Simulation summary

Within PBEsol, HfPt2 (space group I4/mmm) is found to have a bulk modulus B$_{0}$ of 215 GPa.
Within PET-OMat-S (machine-learned potential), tetragonal Au$_{5}$MgP (space group P4/mmm) is found to have a bulk modulus B$_{0}$ of 108 GPa.
monoclinic MgZn$_{2}$Au$_{8}$ (space group C2/m) (cell parameters taken from Au$_{8}$Zn$_{2}$Ga) was studied in PET-MAD-S 1.6 (machine-learned potential), where its bulk modulus B$_{0}$ equals 82 GPa.
Within MACE-MPA-0+D3(BJ) (machine-learned potential), tetragonal MgCu$_{2}$GeTe$_{4}$ (space group I$\bar{4}$) is found to have a bulk modulus B$_{0}$ of 48 GPa.